First-principles data

We ran LDA on HfSe₂ under SnSSe (S-Sn-Se from the bottom), AbC AcB-stacked bilayer (sites lettered from the bottom, anions in capitals, strained to a common lattice) (remark: not checked against measurements; rough, as the gap is nearly or fully closed) and found that its VB edge position relative to E_vac on the upper side is -5.345 eV and its conduction band minimum relative to the top vacuum level is -5.297 eV. When a bilayer of PtSSe (S-Pt-Se from the bottom) on ZrS2 in AbC AcB stacking (sites lettered from the bottom, anions in capitals, strained to a common lattice) is calculated with optB86b-vdW (remark: not checked against measurements), the VB edge position relative to E_vac on the upper side is -5.546 eV and the conduction band minimum relative to the top vacuum level is -4.815 eV. We ran rev-vdW-DF2 with spin-orbit coupling on a parallel bilayer of GaSe-type AlTe in AbbA BccB stacking (sites lettered from the bottom, anions in capitals) (remark: not checked against measurements) and found that its E_VBM relative to the top-surface vacuum level, at k = Γ + 0.12(K − Γ) is -5.148 eV, its projected weight of the highest-energy valence band state on layer 1 from the bottom is 48 %, its projected weight of the highest-energy valence band state on layer 2 from the bottom is 52 %, its E_CBM at M w.r.t. the vacuum above the top surface is -3.822 eV, its contribution of layer 1 from the bottom to the conduction band minimum is 57 % and its contribution of layer 2 from the bottom to the conduction band minimum is 43 %. When an NbOI2-type monolayer of NbOCl2 (at -2% strain along the metal-oxygen chain axis with the other axis held, relaxed from a polar start) is calculated with LDA (remark: not checked against measurements; it has no polar well), the VB edge position relative to E_vac on the upper side is -6.145 eV and the conduction band minimum relative to the top vacuum level is -5.524 eV. When a 6-layer stack of WSe2 in AbA BcB AbA BcB CaC BcB stacking (sites lettered from the bottom, anions in capitals) is calculated with rev-vdW-DF2 with spin-orbit coupling (remark: not checked against measurements), the VBM at Γ relative to the vacuum level above is -5.018 eV, the projected weight of the highest-energy valence band state on layer 1 from the bottom is 1 %, the projected weight of the highest-energy valence band state on layer 2 from the bottom is 5 %, the projected weight of the highest-energy valence band state on layer 3 from the bottom is 13 %, the projected weight of the highest-energy valence band state on layer 4 from the bottom is 33 % and the projected weight of the highest-energy valence band state on layer 5 from the bottom is 39 %. When an antiparallel bilayer of CdI2-type ZnCl2 on GaS in AbbA CbA stacking (sites lettered from the bottom, anions in capitals, strained to a common lattice) is calculated with r2SCAN+rVV10 (remark: not checked against measurements), the E_VBM relative to the top-surface vacuum level, at k = Γ + 0.27(K − Γ) is -6.406 eV, the projected weight of the highest-energy valence band state on layer 1 from the bottom is 97 %, the projected weight of the highest-energy valence band state on layer 2 from the bottom is 3 %, the E_CBM at M w.r.t. the vacuum above the top surface is -3.641 eV, the contribution of layer 1 from the bottom to the conduction band minimum is 95 % and the contribution of layer 2 from the bottom to the conduction band minimum is 5 %. When a GaSe-type Ga₂SeTe bilayer in AbbA CbbC stacking with the layers facing each other through their Se planes, each layer Se-Ga-Ga-Te from the interface outward (sites lettered from the bottom, anions in capitals) is calculated with rev-vdW-DF2 with spin-orbit coupling (remark: not checked against measurements), the VBM at Γ relative to the vacuum level above is -4.980 eV, the projected weight of the highest-energy valence band state on layer 1 from the bottom is 50 %, the projected weight of the highest-energy valence band state on layer 2 from the bottom is 50 %, the E_CBM at Γ w.r.t. the vacuum above the top surface is -4.224 eV, the contribution of layer 1 from the bottom to the conduction band minimum is 50 % and the contribution of layer 2 from the bottom to the conduction band minimum is 50 %. We ran PBEsol with spin-orbit coupling on an NbOI2-type monolayer of NbOBr2 (at +2% strain along the metal-oxygen chain axis with the other axis held, relaxed from a polar start) (remark: not checked against measurements) and found that its valence band maximum relative to the vacuum above (at 0.08 of the way from X to S) is -5.626 eV and its Y-valley conduction band edge E_c relative to the vacuum level on the upper side is -4.671 eV.